optB88-vdW//rev-vdW-DF2 run on the reaction CH3OH* → CH3* + OH* on Mo(111) (remark: not checked against measurements) finished: reaction energy (each species adsorbed separately) = -1.53 eV
RPBE//rev-vdW-DF2 run on loss of one H atom from adsorbed IrH(PF3) to the Ir(111) surface, leaving Ir(PF3)* and H* (remark: this method puts whole depositions too far uphill) finished: reaction energy (each species adsorbed separately) = 0.18 eV
rev-vdW-DF2 run on reaction CH3C(CH2)CHC(CH2)(CH3)O* → dmpd* + O* on Ru(10-15), dmpd: 2,4-dimethylpentadienyl (remark: not checked against measurements) finished: reaction energy (each species adsorbed separately) = -1.84 eV
rev-vdW-DF2//r2SCAN+rVV10 run on amorphous SiO2 with 4.1 OH/nm², reaction O-H* + MoO2Cl2 → O-MoO2Cl* + HCl at a full inhibitor layer of butyltrihydroxysilane (bound by Si(nBu)(OH)3 + H* → SiC4H11O2* + H2O; 2.8 per nm²), 1.45 nm² cell (remark: not checked against measurements; one patch of a glass that a learned potential made; the slab has a lower form) finished: reaction energy (from the separated reactants to the adsorbed products) = 0.42 eV
r2SCAN+rVV10 run on clean Si(001)-2×1, reaction GeH2(g) → GeH2* (addition to dangling bonds; the Ge atom bridges the two sites) at neighbouring atoms of two dimers in one row (bare Si and bare Si), 2.36 nm² cell (remark: not checked against measurements; a state with two lone dangling bonds may have a lower, spin-polarized form) finished: reaction energy (from the separated reactants to the product) = -3.12 eV
optB88-vdW//r2SCAN+rVV10 run on bare W(110) surface, reaction AlEt3 → AlEt2* + Et* (AlEt3 = triethylaluminium) at a full inhibitor layer of aniline (bound by aniline → C6H6N* + ½ H2; 2.0 per nm²), less one molecule per cell,, 1.48 nm² cell (remark: not checked against measurements) finished: reaction energy (from the separated reactants to the adsorbed products) = -2.61 eV
r2SCAN on r2SCAN+rVV10 geometries run on phosphosilicate glass (PSG) with P:Si = 1:8 (Si32P4O74 model), reaction P-O + HF → P-F + H-O of one molecule with one P-O bond, at one 1.58 Å bond picked for a low transition state, with the attacked P bonded to 4 O, and the leaving O to 1 P and 1 Si at an angle of 137° to the bond (remark: the same calculation in r2SCAN+rVV10 missed its lab check on reaction energies; the glass is a bond-switching model) finished: reaction energy (from the free gas and the empty glass, negative if favourable) = -0.56 eV
r2SCAN+rVV10 run on amorphous HfO2 with 6.7 OH/nm², reaction O-H* + Hf(NMe2)4 → O-Hf(NMe2)3* + HNMe2 (Hf(NMe2)4 = tetrakis(dimethylamido)hafnium) at a full inhibitor layer of hexamethyldisilazane (bound by SiMe3(NHSiMe3) + H* → SiC3H9* + SiC3H11N; 2.5 per nm²), less one molecule per cell,, 1.19 nm² cell (remark: not checked against measurements; one patch of a glass that a learned potential made; the separated products may be too high) finished: reaction energy (from the separated reactants to the separated products) = -1.46 eV
rev-vdW-DF2 run on loss of one H atom from adsorbed CH2OH to the Co(0001) surface, leaving HCHO* and H* (remark: not checked against measurements) finished: reaction energy (each species adsorbed separately) = -0.50 eV
optB88-vdW//r2SCAN+rVV10 run on bare Cu(111) surface, reaction 2 CH3SO3* → C2H6SO3* + SO3* at a full inhibitor layer of methanesulfonic acid (bound by MeSO3H → CH3SO3* + ½ H2; 5.4 per nm²), 1.48 nm² cell (remark: r2SCAN+rVV10 missed its lab check on layers' densities and losses; other bonds change too; the products may lie far above their lowest places) finished: reaction energy (to the adsorbed products) = 0.86 eV
optB88-vdW//rev-vdW-DF2 run on the reaction CF3C(O)O* → CF2C(O)O* + F* on Rh(211) (remark: not checked against measurements) finished: reaction energy (each species adsorbed separately) = -0.34 eV
rev-vdW-DF2 run on the reaction Rh(CH2CHCH2)2* → Rh(CH2CHCH2)* + CH2CHCH2* on Al/Rh-terminated RhAl(110) (remark: this method puts whole depositions too far uphill) finished: reaction energy (each species adsorbed separately) = 0.09 eV